First-principles data

Compound	Space group	Case	Functional	Remark	Result
Sr3Pd2Ge4	-	(110) film, about 8 Å thick (on the ordered crystal's own axes), with Cu for the outermost Pd	r2SCAN	-	WF 3.34 eV
Co4B6O13	I-43m, No. 217	neutral boron vacancy (V_B), 46-atom cell	HSE06	not the ground state	calculated widest DOS gap near the Fermi level EF 1.722 eV; calculated energy gap between occupied and unoccupied states 0.363 eV; net spin magnetisation per cell 27 μB; max. atomic spin moment ms 2.931 μB
CoIr5Cu2Al6	Pm, No. 6	-	HSE06	-	calculated E_gap 0.00 eV
Ba8AuIn2	C2/m	(110) surface, 11.2 Å film	HSE06	-	calculated E_gap 0.00 eV
Sc5Pd4Si6	C2/m, No. 12	neutral silicon vacancy (V_Si) (next to 2 Pd, 6 Sc and 1 Si), 30-atom cell	r2SCAN	-	density of states N(E) averaged over approximately EF ± 0.4 eV 0.429 states/eV per atom
Pt4S3Se5	-	N substituting for Se (site 4 of 5) in a sheet, 20% N	PBEsol	-	density of states N(E) averaged over approximately EF ± 0.4 eV 0.197 states/eV per atom
CsAlTe2	C2/c, No. 15	-	MGGAC	-	effective mass of electrons 0.70 mₑ
Pb4STe3	P-1, No. 2	-	r2SCAN	doubtful	directionally averaged hole effective mass (harmonic mean) 0.141 mₑ
Cr4Rh4Ni5(110) surface	I4/m, No. 87	19.4 Å film	PBEsol	doubtful	WF 4.45 eV
WVS2Se2	Pm	neutral V-on-W antisite (site 2 of 2), 24-atom cell	rVV10	-	density of states N(E) averaged over approximately EF ± 0.4 eV 0.408 states/eV per atom; electron spin polarization in an energy window around EF -22.03 %; net spin magnetisation per cell 3.692 μB; max. atomic spin moment ms 0.824 μB
TiCoNi2Si2	P21/m	neutral Ni vacancy (4-fold site), 24-atom cell	LDA	-	density of states N(E) averaged over approximately EF ± 0.4 eV 0.702 states/eV per atom
W3MoS7Se	Pm, No. 6	-	HSE06	-	calculated widest DOS gap near the Fermi level EF 1.313 eV; calculated energy gap between occupied and unoccupied states 1.313 eV
InGa4BP6	Cm, No. 8	-	PBEsol	-	atomic volume 19.4 Å3/atom
TlInF3	C2/m	(010) surface, 4.4 Å film	PBEsol	-	calculated E_gap 3.17 eV
Sn2S3Se	C2/m	sheet, 1 layer	HSE06+D3	-	electron affinity χ 4.96 eV
TaRh3(0001) surface	R-3m, No. 166	17.7 Å film	r2SCAN-L	-	density of states N(E) averaged over approximately EF ± 0.2 eV 0.820 states/eV per atom
LiSr3IrO6	R-3c, No. 167	barium dopant on a strontium site (Ba_Sr), 1 in 12	HISS	-	density of states N(E) averaged over approximately EF ± 0.4 eV 0.000 states/eV per atom; net spin magnetisation per cell 8 μB; max. atomic spin moment ms 1.092 μB
MgIn2Ga9	P4/mmm, No. 123	germanium dopant on an indium site (Ge_In), 1 in 8	HSE06	-	density of states N(E) averaged over approximately EF ± 0.4 eV 0.330 states/eV per atom
rock-salt ScS	-	-	WC	-	density of states N(E) averaged over approximately EF ± 0.4 eV 0.535 states/eV per atom
In4P3As(11-20) surface	R3m, No. 160	4.2 Å film	HSE12	doubtful: it includes the strain energy of another functional's geometry	specific surface energy 0.53 J m⁻²
NpOSe	P4/nmm, No. 129	phosphorus dopant on a selenium site (P_Se), 1 in 8	LDA+U	doubtful	density of states N(E) averaged over approximately EF ± 0.4 eV 0.448 states/eV per atom; electron spin polarization in an energy window around EF 31.27 %
InGaPSb	P3m1	S substituting for P, 1 in 9	PET-MAD-S 1.6+D3(BJ) (machine-learned potential)	-	substitution energy -0.36 eV
PbBiO2Cl	Cmcm	(110) surface, 20.4 Å film	PET-MAD-S 1.6+D3(BJ) (machine-learned potential)	-	specific surface energy 0.59 J m⁻²
TiAl2	Pmmn, No. 59	-	r2SCAN+rVV10	-	calculated E_gap 0.00 eV